First-principles data

With r2SCAN, we obtain for orthorhombic AgF$_{3}$Mg in No. 62 a weighted surface energy γ̄ (Wulff shape) of 0.69 J m⁻², a fraction of the Wulff shape covered by the predominant {hkl} family of 37 %, a flatness of the Wulff polyhedron of 1.02, an elongation of the equilibrium crystal shape of 1.003, an equilibrium morphology sphericity of 0.92 and a 5 nm particle formation energy of -2.710 eV atom⁻¹. With r2SCAN, we obtain for tetragonal Mo$_{2}$Nb$_{3}$Ta$_{2}$ in No. 139 a weighted surface energy γ̄ (Wulff shape) of 2.65 J m⁻², a flatness of the Wulff polyhedron of 1.03, an elongation of the equilibrium crystal shape of 1, an equilibrium morphology sphericity of 0.95 and a 5 nm particle formation energy of 0.257 eV atom⁻¹. With PBEsol, we obtain for tetragonal Ga$_{2}$Ti in No. 141 a weighted surface energy γ̄ (Wulff shape) of 1.42 J m⁻², a flatness of the Wulff polyhedron of 1.09, an elongation of the equilibrium crystal shape of 1 and a 5 nm particle formation energy of -0.324 eV atom⁻¹. Calculations on monoclinic Na$_{7}$O$_{32}$Ti$_{16}$ in No. 6 with r2SCAN yield a weighted surface energy γ̄ (Wulff shape) of 0.97 J m⁻², a fraction of the Wulff shape covered by the predominant {hkl} family of 27 %, a flatness of the Wulff polyhedron of 1.02, an elongation of the equilibrium crystal shape of 1.35, an equilibrium morphology sphericity of 0.91 and a 5 nm particle formation energy of -2.976 eV atom⁻¹. Calculations on orthorhombic Ge$_{4}$La$_{2}$Zr$_{3}$ in No. 62 with r2SCAN yield a weighted surface energy γ̄ (Wulff shape) of 1.28 J m⁻², a fraction of the Wulff shape covered by the predominant {hkl} family of 21 %, a flatness of the Wulff polyhedron of 1.094, an elongation of the equilibrium crystal shape of 1.03, an equilibrium morphology sphericity of 0.95 and a 5 nm particle formation energy of -0.704 eV atom⁻¹. With r2SCAN+rVV10, we obtain for Hg4Te3S in I-42m a weighted surface energy γ̄ (Wulff shape) of 0.27 J m⁻², a fraction of the Wulff shape covered by the predominant {hkl} family of 51 %, a flatness of the Wulff polyhedron of 1.17, an elongation of the equilibrium crystal shape of 1, an equilibrium morphology sphericity of 0.92 and a 5 nm particle formation energy of -0.091 eV atom⁻¹. With r2SCAN, we obtain for trigonal Fe$_{9}$HfZr$_{2}$ in No. 156 a weighted surface energy γ̄ (Wulff shape) of 2.43 J m⁻², a fraction of the Wulff shape covered by the predominant {hkl} family of 29 %, a flatness of the Wulff polyhedron of 1.01, an elongation of the equilibrium crystal shape of 1, an equilibrium morphology sphericity of 0.98 and a 5 nm particle formation energy of 0.112 eV atom⁻¹. Calculations on orthorhombic NiO$_{5}$Ti$_{2}$ in No. 63 with r2SCAN+U yield a weighted surface energy γ̄ (Wulff shape) of 0.873 J m⁻², a fraction of the Wulff shape covered by the predominant {hkl} family of 47 %, a flatness of the Wulff polyhedron of 1.15, an elongation of the equilibrium crystal shape of 1.08, an equilibrium morphology sphericity of 0.86 and a 5 nm particle formation energy of -2.669 eV atom⁻¹.